* hexagonal Pr₂Si₃Zn₆ in #189: r2SCAN meta-GGA crystal density 6.30 g/cm^3, decomposition energy (negative if stable) -3 meV/atom, density of states at the Fermi energy 0.12 per eV per atom
* orthorhombic Sr₂Te₅ in #63: r²SCAN+rVV10 crystal density 5.80 g/cm^3, decomposition energy (negative if stable) 160 meV/atom, cohesive energy (E_coh) 3.35 eV per atom, density of states at the Fermi energy 0.74 per eV per atom
* Ag2BeSnS4 in I-42m: r2SCAN meta-GGA crystal density 4.63 g/cm^3, decomposition energy (negative if stable) 36 meV/atom, cohesive energy (E_coh) 3.57 eV per atom
* Fe6Ga2B in Fm-3m: r2SCAN meta-GGA crystal density 7.58 g/cm^3, decomposition energy (negative if stable) 146 meV/atom, cohesive energy (E_coh) 4.44 eV per atom, density of states at the Fermi energy 0.80 per eV per atom
* triclinic BrCo₈F₃O₁₆P₄ in #1: r²SCAN+U crystal density 4.44 g/cm^3, decomposition energy (negative if stable) 28 meV/atom
* orthorhombic perovskite bismuth indate in #33: r²SCAN+rVV10 crystal density 8.85 g/cm^3, decomposition energy (negative if stable) 20 meV/atom, cohesive energy (E_coh) 4.33 eV per atom
* hexagonal InNiSc in #189: r2SCAN meta-GGA crystal density 6.86 g/cm^3, decomposition energy (negative if stable) 14 meV/atom, cohesive energy (E_coh) 4.21 eV per atom, density of states at the Fermi energy 0.84 per eV per atom
* orthorhombic cesium ruthenate in #62: r2SCAN meta-GGA crystal density 4.51 g/cm^3, decomposition energy (negative if stable) -60 meV/atom, cohesive energy (E_coh) 4.22 eV per atom
* tetragonal Ga₂Se₂Te in #109: r²SCAN+rVV10 crystal density 4.98 g/cm^3, decomposition energy (negative if stable) -10 meV/atom, cohesive energy (E_coh) 3.38 eV per atom
* Cu11V6O26 in P-1: r²SCAN+U crystal density 4.78 g/cm^3, decomposition energy (negative if stable) 6 meV/atom; vs experiment: density 4.776 g/cm³ (fingerite, from X-ray cell)
* monoclinic Ge₄Ru₂Sm₃ in #12: r2SCAN meta-GGA crystal density 8.45 g/cm^3, decomposition energy (negative if stable) 19 meV/atom, density of states at the Fermi energy 0.43 per eV per atom
* orthorhombic PaRb₃Se₄ in #65: r²SCAN+rVV10 crystal density 4.80 g/cm^3, decomposition energy (negative if stable) 41 meV/atom, cohesive energy (E_coh) 4.07 eV per atom
* NbGa15Bi8P8 in C2: r²SCAN+rVV10 crystal density 6.29 g/cm^3, decomposition energy (negative if stable) 157 meV/atom, cohesive energy (E_coh) 3.30 eV per atom
* rhombohedral Ga₂O₆Sr₃ in #167: r2SCAN meta-GGA crystal density 5.74 g/cm^3, decomposition energy (negative if stable) 56 meV/atom, cohesive energy (E_coh) 5.16 eV per atom
* LiPdSb in P63/mmc: DFT (PBEsol) crystal density 7.50 g/cm^3, decomposition energy (negative if stable) 21 meV/atom, density of states at the Fermi energy 0.33 per eV per atom
* cubic EuMn₇O₁₂ in #204: r2SCAN meta-GGA crystal density 5.95 g/cm^3, decomposition energy (negative if stable) -2 meV/atom, cohesive energy (E_coh) 5.19 eV per atom, density of states at the Fermi energy 0.68 per eV per atom
* cubic zirconium vanadate in #205: r²SCAN+U crystal density 2.86 g/cm^3, decomposition energy (negative if stable) -33 meV/atom; vs experiment: density 3.0223 g/cm³ (cubic, ceramic, 300 K, XRD Rietveld refinement)
* cubic Ge₂Ni₆Tb₃ in #229: r2SCAN meta-GGA crystal density 9.48 g/cm^3, decomposition energy (negative if stable) 30 meV/atom, density of states at the Fermi energy 0.30 per eV per atom
* monoclinic AgLa₄Te₃ in #13: r2SCAN meta-GGA crystal density 6.45 g/cm^3, decomposition energy (negative if stable) 35 meV/atom, cohesive energy (E_coh) 4.58 eV per atom, density of states at the Fermi energy 0.84 per eV per atom
* cubic Al₃As₄In in #215: r2SCAN meta-GGA crystal density 4.26 g/cm^3, decomposition energy (negative if stable) 11 meV/atom, cohesive energy (E_coh) 3.64 eV per atom
* pyrochlore yttrium pyrogermanate: r2SCAN meta-GGA crystal density 5.93 g/cm^3, decomposition energy (negative if stable) -48 meV/atom, cohesive energy (E_coh) 6.12 eV per atom
* monoclinic BiBr₆Dy in #5: r²SCAN+rVV10 crystal density 5.08 g/cm^3, decomposition energy (negative if stable) 1 meV/atom
* orthorhombic Al₂CaSe₄ in #66: r²SCAN+rVV10 crystal density 3.90 g/cm^3, decomposition energy (negative if stable) 6 meV/atom, cohesive energy (E_coh) 4.32 eV per atom
* tetragonal F₄₈Hf₇NbSn₈ in #139: r²SCAN0 crystal density 3.97 g/cm^3, decomposition energy (negative if stable) 79 meV/atom
* rhombohedral scandium trialuminide in #166: r2SCAN meta-GGA crystal density 3.05 g/cm^3, decomposition energy (negative if stable) 26 meV/atom, cohesive energy (E_coh) 4.16 eV per atom, density of states at the Fermi energy 0.29 per eV per atom; vs experiment: ScAl3 (Pm-3m): density 3.032 g/cm³ (X-ray density)
* cubic GaSi₆₄ in #215: r2SCAN meta-GGA crystal density 2.38 g/cm^3, decomposition energy (negative if stable) 48 meV/atom, cohesive energy (E_coh) 4.59 eV per atom, density of states at the Fermi energy 0.11 per eV per atom
* tetragonal Ag₂MgSiTe₄ in #82: r²SCAN+rVV10 crystal density 5.25 g/cm^3, decomposition energy (negative if stable) 17 meV/atom, cohesive energy (E_coh) 3.16 eV per atom
* trigonal Pd₂Te₃Tl in #164: r²SCAN+rVV10 crystal density 8.46 g/cm^3, decomposition energy (negative if stable) -43 meV/atom, cohesive energy (E_coh) 3.51 eV per atom, density of states at the Fermi energy 0.14 per eV per atom
* LaRh3B2 in P6/mmm: r2SCAN meta-GGA crystal density 9.52 g/cm^3, decomposition energy (negative if stable) 20 meV/atom, cohesive energy (E_coh) 6.16 eV per atom, density of states at the Fermi energy 0.49 per eV per atom
* Sr7Cu16GaO24 in P1: r²SCAN+U crystal density 5.52 g/cm^3, decomposition energy (negative if stable) 82 meV/atom
* monoclinic GeK₂Te₄ in #14: r2SCAN meta-GGA crystal density 4.08 g/cm^3, decomposition energy (negative if stable) -7 meV/atom, cohesive energy (E_coh) 2.77 eV per atom; vs experiment: GeK2Te4 (monoclinic): density 4.23 g/cm³ (directly measured)
* tetragonal Bi₅Ti₁₀V in #97: r2SCAN meta-GGA crystal density 8.41 g/cm^3, cohesive energy (E_coh) 4.12 eV per atom, density of states at the Fermi energy 0.73 per eV per atom